Simulation summary

## IGZO in P2/m, No. 10, Li_Zn–Hf_In complex, cation-ordered structure, lowest-energy configuration for each charge state
HSEsol results
remark: the pair may not be bound; the supercell may bias an open shell's anisotropy; not checked against measurements
formation energy shift per percent of tensile biaxial (001) strain, q = +2, at EF = EV: 112 meV/%
first derivative of the defect formation energy with respect to tensile strain, [100] uniaxial stress, q = +2, Fermi level pinned at the top of the valence band: -1 meV/%

## monoclinic hafnium oxide, H_i–v_O complex, most stable configuration of each charge state
DD-r2SCAN results
remark: the supercell may bias an open shell's anisotropy; not checked against measurements
formation energy shift per percent of tensile biaxial (001) strain, q = -2, at EF = EV: -138 meV/%
first derivative of the defect formation energy with respect to tensile strain, [100] uniaxial stress, q = -2, Fermi level pinned at the top of the valence band: -124 meV/%